First-principles data

| crystal | space group | case | method | remark | result |
|---|---|---|---|---|---|
| 4H-silicon carbide | P63mc | vanadium substituting for Si neighboring a C-site vacancy, on the hexagonal C and hexagonal Si sites, magnetic moment 0 μB in the -1 charge state and 1 μB in the -2 state, metastable configuration at charge -2 | DD-r²SCAN | such values missed their lab check | vertical PL energy, conduction band electron captured by the defect at q = -1 0.37 eV; vertical absorption energy for exciting an electron from the defect at charge -2 to the conduction band 0.99 eV; vertical emission energy for radiative capture of a hole by the defect in charge state -2 2.51 eV; vertical excitation energy from the VBM to the defect level, initial charge state -1 3.13 eV |
| In-Ga-Zn oxide (amorphous, 3:2:1 metal atomic ratio) | - | O atom (bonded to 2 In and 1 Ga; 3.34 Å from the defect) at an O vacancy holding one H (charge +1; as H on metal; the missing O was bonded to 2 In and 1 Ga; nearest metals Ga at 1.8 Å, In at 2.2 Å, In at 2.3 Å, In at 3.6 Å and Ga at 3.7 Å) | HSE06 on r²SCAN geometries | such values missed their lab check; a learned potential made the glass | ¹⁷O quadrupolar coupling constant C_Q -3.78 MHz |
| gaseous GaH3(PMe3) | - | name: trihydrido(trimethylphosphine)gallium | binary-encounter-Bethe (BEB) theory on Hartree-Fock orbitals with an ωB97M-V threshold | not checked against measurements | ionization rate constant Kiz for Maxwellian electrons at Te = 2 eV 4.6e-16 m³/s; ionization rate constant Kiz for Maxwellian electrons at Te = 3 eV 3.6e-15 m³/s; ionization rate constant Kiz for Maxwellian electrons at Te = 5 eV 2.2e-14 m³/s |
| In-Ga-Zn oxide (amorphous, 1:4:1 metal atomic ratio) | - | Ga atom (bonded to 4 O at 1.83 to 1.89 Å) (the lower in coupling of 2 such), no defects, quench #3 | r²SCAN with semicore states | such values missed their lab check; a learned potential made the glass | C_Q(⁷¹Ga) -20.0 MHz |
| In-Ga-Zn oxide (amorphous, 10:1:1 metal atomic ratio) | - | In atom (bonded to 6 O; 3.79 Å from the defect) at an O vacancy holding two H (charge 0; as two H on metals; the missing O was bonded to 3 In and 1 Ga; nearest metals Ga at 1.8 Å, In at 2.3 Å, In at 2.4 Å, In at 2.5 Å and In at 3.6 Å) | HSE06 on r²SCAN geometries | such values missed their lab check, which had only other elements; a learned potential made the glass; includes a lasting rearrangement of the glass | ¹¹⁵In quadrupolar coupling constant C_Q 245 MHz |
| HZO | Pc | Ti substituting for Hf neighboring Y substituting for Zr (Ti_Hf–Y_Zr), polar orthorhombic phase, Hf and Zr in alternate (001) planes, charge 0, spin 1/2, about C1 symmetry, nucleus: O with 1 Ti at 2.03 Å, 1 Hf at 2.11 Å, 1 O at 2.23 Å and 1 Y at 2.38 Å, with the most spin | PBEsol on HSE06 geometries | a lower, rearranged state exists | Fermi contact hyperfine coupling a_iso of ¹⁷O -38.8 MHz; anisotropic ¹⁷O hyperfine coupling constant b (A∥ = a + 2b) -65.6 MHz; nuclear quadrupole coupling constant of ¹⁷O -6.04 MHz; Voronoi atomic spin population ρ 0.431 electrons |
| monoclinic HfO2 | P21/c | Al on Hf's site next to S on O's site, charge 0, spin 1/2, on the O site with 3 Hf at a mean 2.08 Å, about C1 symmetry, nucleus: O with 3 Hf at 2.05 to 2.14 Å, 2.67 Å from the atom with the most spin | PBEsol on HSE06 geometries | this charge is never the stable one | Fermi contact hyperfine coupling a_iso of ¹⁷O -8.07 MHz; anisotropic ¹⁷O hyperfine coupling constant b (A∥ = a + 2b) -9.62 MHz; nuclear quadrupole coupling constant of ¹⁷O 1.70 MHz; Voronoi atomic spin population ρ 0.062 electrons |
| Ru(0001) (clean) | - | band of the symmetric Ru-F stretch of F bonded to three Ru (one mode per cell) at the reacting site before the step WF5* → WF4* + F* (earlier: WF6 dissociates at its bond to F), in-plane cell area of 1.0 nm² | rev-vdW-DF2 | such values missed their lab check in r2SCAN+rVV10 | harm. freq. 376 cm⁻¹ |
| reactant complex of the gas-phase abstraction Cu(acac)2 + NH2 → Cu(CH3C(O)CHC(CH2)O)(acac) + NH3 | - | triplet; acac: acetylacetonate | PW6B95-D3(BJ)//ωB97X-D3(BJ) | not checked against measurements | H(298 K) − ΣH(free reactants, 298 K) -16.3 kJ mol⁻¹ |
| amorphous In-Zn mixed oxide with a molar In-to-Zn ratio of 2:1 | - | O atom (bonded to 3 In; 3.61 Å from the defect) at interstitial H (charge +1; as a hydroxyl; nearest metals Zn at 2.3 Å, In at 2.6 Å, In at 2.7 Å, In at 2.8 Å and In at 3.0 Å) | HSE06 on r²SCAN geometries | such values missed their lab check; a learned potential made the glass | ¹⁷O quadrupolar coupling constant C_Q 4.91 MHz |
| cubic diamond (carbon) | - | substitutional As impurity neighboring a substitutional Be impurity (As_C–Be_C), charge 0, spin 1/2, about C3v symmetry, nucleus: C with 4 C at 1.52 to 1.55 Å, 2.71 Å from the atom with the most spin, mean of 3 alike | PBEsol on HSE06 geometries | - | A_iso(¹³C) 6.74 MHz; ¹³C anisotropic hyperfine parameter b (A∥ = a + 2b) 2.03 MHz; Voronoi atomic spin population ρ 0.015 electrons |
| S on N's site with added H near the interface of Al2O3 on GaN(0001) | - | 4.1 Å from the Al2O3/Ga-face GaN(0001) interface (interface 1), on the GaN side | HISS | one site in one model; shallow levels aren't counted; its depth differs with its charge | charge state with minimum formation energy at the GaN VBM 2 e; stable defect charge state at EF = EC of GaN 0.00 e |
| In-Ga-Zn oxide (amorphous, 1:3:6 metal atomic ratio) | - | O atom (bonded to 1 In, 1 Ga and 1 Zn; 3.18 Å from the defect) at an O vacancy holding one H (charge -1; as H on metal; the missing O was bonded to 1 Ga and 3 Zn; nearest metals Zn at 1.5 Å, Ga at 1.7 Å, Zn at 2.0 Å, Zn at 2.3 Å and Ga at 3.4 Å) | HSE06 on r²SCAN geometries | such values missed their lab check; a learned potential made the glass; metals trap two of the electrons, and in HSE06 such forms are almost never as stable as charge +1 | ¹⁷O quadrupolar coupling constant C_Q 5.74 MHz |
| PtAl | P213 | free-standing (100) nanofilm (thickness 1.22 nm), 10 atomic planes, top and bottom both Al/Pt-terminated, each 0.92 Å from the next Al/Pt layer inward as cut, ordered overlayer of 4.2 Cl adatoms per nm² on the upper surface | r2SCAN | - | vertical distance of chlorine above the slab's uppermost atom 1.93 Å; shortest Cl–Al adsorbate–substrate distance 2.20 Å |
| the reaction CpH* → (Cp)* + H* on Pt(111) | - | - | harmonic transition-state theory on r²SCAN+rVV10//rev-vdW-DF2 | the same calculation in rev-vdW-DF2 missed its lab check on barriers | base-10 logarithm of the forward reaction rate constant in s⁻¹ at 200 °C 6.7; base-10 logarithm of the forward reaction rate constant in s⁻¹ at 300 °C 7.9; base-10 logarithm of the forward reaction rate constant in s⁻¹ at 400 °C 8.8; lg(k_rev/s⁻¹) at 300 °C, site-normalised, unit coverages 4.0; log10 of the reaction probability per gas-surface collision at 300 °C 0.0 |
| LaF3(0001) surface | - | ligand transfer F* + TaCl5 → Cl* + TaFCl4, which hands Cl to a top La atom (originally bonded to 9 F), surface area of 1.33 nm² per cell | transition-state theory on rev-vdW-DF2//r²SCAN+rVV10 | r2SCAN+rVV10 missed its lab check on barriers; a higher saddle may lie on the way; a lower path may exist; other bonds change too; the products lie above the transition state; the saddle may be that of another motion | log10(k/s⁻¹) from the adsorbed state at 150 °C 5.5; log10(k/s⁻¹) from the adsorbed state at 250 °C 6.9; log10(k/s⁻¹) from the adsorbed state at 350 °C 7.8 |
| AlN(10-10), with one OH on each top Al and one H on each top N | - | band of the antisymmetric C-H stretch of CH3 bonded to N (the higher in wavenumber of 2 such; 5 modes per cell) at the reacting site after the step O-H* + Hf(NMe2)4 → O-Hf(NMe2)3* + HNMe2, 0.9 nm² cell | PBEsol | not checked against measurements; the product may have lower forms | infrared intensity I⊥ (per cell, field perpendicular to the surface plane) 17 km/mol |
| Ge–Ge bond oxidation in GeH(OH)2-GeH3 (a germanium cluster model) by H2SO5 in aqueous solution | - | 3 additional explicit water molecules, 1 M preassociated etchant, stepwise oxidation | PBE0-D3(BJ)/SMD//B3LYP-D4 | this method missed its lab check; the change with temperature is unreliable; B3LYP-D4 and ωB97M-V disagree, so the saddle may be misplaced; ωB97M-V's barriers for Ge and SiGe are far above those from measured etch rates | log10 of the pseudo-first-order Eyring rate constant per bond in s⁻¹ at 80 °C and 1 mol/L preassociated etchant -0.2; log10 of the pseudo-first-order Eyring rate constant per bond in s⁻¹ at 130 °C and 1 mol/L preassociated etchant 0.1 |
| glassy Ga2O3 | - | O atom (bonded to 2 Ga at 1.77 to 1.79 Å), no defects, quench #8 | LAK on r²SCAN geometries | such values missed their lab check; a learned potential made the glass | ¹⁷O quadrupolar coupling constant C_Q -5.29 MHz |
| rhombohedral BTO | - | Mn substituting for Ba (Mn_Ba) | HSE06 | less sure for a partly filled d or f shell; an unsure finite-size correction; the host's gap is unsure; this method missed its lab check | (5+/+) transition level above the valence band 0.63 eV; (5+/+) transition level below the conduction band 3.52 eV |
| bare Re(0001) | - | surface Re atom (bonded to 9 Re, and to C and Si of the adsorbate; 0.1 Å above the adsorbate-free surface's top heavy atom) beside the adsorbed product of the step SiMe3(NMe2) → SiMe3* + NMe2*, coverage 0.95 per nm² | r²SCAN ΔSCF on r²SCAN+rVV10 geometries | its lab check passed, but had no case like this; the product may have lower forms | Re 4f7/2 binding energy (referenced to the Fermi level, calibrated to one measured line) 40.39 eV; binding energy offset of the rhenium 4f7/2 photoemission peak from the substrate's own peak -0.05 eV; initial-state part of BE(Re 4f7/2) − BE(substrate Re 4f7/2) -0.01 eV; final-state component of the Re 4f7/2 CLS (referenced to the substrate line) -0.04 eV |
| gaseous MnCp(NH2) | - | name: amido(cyclopentadienyl)manganese | G0W0@ωB97X-D3(BJ)//ωB97X-D3(BJ) | not checked against measurements | EB of occupied level 19 (numbered from the HOMO, degenerate levels grouped) 17.5 eV; EB of occupied level 20 (numbered from the HOMO, degenerate levels grouped) 18.0 eV; EB of occupied level 21 (numbered from the HOMO, degenerate levels grouped) 22.4 eV; EB of occupied level 22 (numbered from the HOMO, degenerate levels grouped) 24.9 eV; EB of occupied level 23 (numbered from the HOMO, degenerate levels grouped) 26.9 eV |
| amorphous In-Ga mixed oxide with a molar In-to-Ga ratio of 3:1 | - | In atom (with a share of the trapped electrons; neighbours O at 2.11, 2.11, 2.26 and 2.42 Å; nearest metal Ga at 2.74 Å; 1.66 Å from the defect) at an O vacancy with one H 3.6 Å away (charge -1; as H on metal; the missing O was bonded to 3 In and 1 Ga; the metals nearest to the vacant site are Ga at 1.3 Å, In at 1.7 Å, In at 2.6 Å, In at 2.6 Å and In at 3.7 Å) | r²SCAN ΔSCF | not checked against measurements; a learned potential made the glass; metals trap two of the electrons, and in HSE06 such forms are almost never as stable as charge +1; without the cell's charged background, about 0.2 eV higher per unit of positive charge | indium 3d core-level binding energy minus its mean value in the film without defects -0.63 eV |
| Ru replacing Sc at the Σ = 11 (113)[1-10] symmetrical tilt grain boundary in Cu3Au-type Al3Sc | - | solute concentration per unit boundary area: 0.9 nm⁻² | r2SCAN | - | minimum Ru-Al internuclear distance 2.50 Å; minimum Ru-Sc internuclear distance 3.03 Å; Bader partial charge on the Ru solute -3.13 e; GB expansion along the plane normal, referenced to the clean GB -0.07 Å |